Simulation summary

Task: estimate the PBEsol result for the Σ17 (410)[001] symmetric tilt boundary of a diamond-cubic germanium bicrystal (remark: not checked against measurements).
Answer: work of separation 1.60 J/m²

Q: What does ωB97M-V//ωB97X-D3(BJ) give for H⁻ formation from gaseous CHF₂CF₂ by electron-induced ion-pair dissociation, leaving C₂F₄⁺ (parent molecule: 1,1,2,2-tetrafluoroethyl radical) (remark: not checked against measurements; unsure, as CCSD(T) disagrees)?
A: The thermochemical threshold energy at 0 K is 11.09 eV.

Q: What does HSE06 give for C on Si's site next to N on O's site in alpha-quartz SiO2 in P3221 (charge 0, spin 1/2, about C1 symmetry)?
A: The net spin on all the C atoms is -0.01 electrons, the net spin on all the N atoms is 0.86 electrons, the net spin on all the O atoms is 0.13 electrons and the net spin on all the Si atoms is 0.01 electrons.

Task: estimate the HSE06 result for gold at the hafnium position in monoclinic hafnium oxide in #14 (net spin moment: 0 μB for charge -1, 1 μB for charge -2) (remark: such energies were too low in their lab check).
Answer: vertical emission energy if radiative (electron capture at charge -1) 0.94 eV and vertical photoionization energy (electron release from charge -2) 3.67 eV

Task: estimate the r2SCAN result for an O atom (neighbours Ga at 1.86 Å (which has 5 O), Ga at 1.88 Å (4 O), In at 2.31 Å (4 O), In at 2.42 Å (6 O); 3.77 Å from the defect) at an O vacancy (charge 0; the missing O was bonded to 3 In and 1 Zn; nearest metals In at 1.7 Å, Zn at 1.7 Å, In at 2.3 Å, In at 2.6 Å and Ga at 3.6 Å) in amorphous InGaZnO4 (remark: such values missed their lab check; a learned potential made the glass).
Answer: quadrupole coupling C_Q of ¹⁷O -1.50 MHz and field-gradient asymmetry η 0.83

Task: estimate the ωB97M-V//ωB97X-D3(BJ) result for gaseous BN (name: boron mononitride).
Answer: change in the cation's energy on relaxing from the neutral's geometry -0.28 eV and change in the anion's energy on relaxing from the neutral's geometry -0.07 eV

Q: What does RPBE//r²SCAN+rVV10 give for the reaction SiH3CH3(g) → SiH2CH3* + H* (dissociative adsorption; SiH2CH3 goes to the Sn atom and H to the Si atom) at the two atoms of one dimer (bare Si and bare Sn) on bare Si(001)-2×1 surface (2.36 nm² slab cell) (remark: not checked against measurements)?
A: The adsorption energy before reaction (negative if bound) is -0.08 eV and the reaction energy (from the separated reactants to the product, at the best site found) is -0.99 eV.

Task: estimate the rev-vdW-DF2 result for SiHF₃ on the Si-terminated (101̄2) surface of NbSi₂ (remark: this method missed its lab check on binding energies; some starts fell apart, so it may be short-lived).
Answer: harmonic free energy of adsorption at 10 Pa (200 °C) 0.86 eV, harmonic free energy of adsorption at 10 Pa (300 °C) 1.08 eV and harmonic free energy of adsorption at 10 Pa (400 °C) 1.29 eV